Simulation summary

rhombohedral NiIr<sub>11</sub>PtCdSn<sub>12</sub>Bi<sub>2</sub> (R3m) by r²SCAN => V/N 20.3 Å³ per atom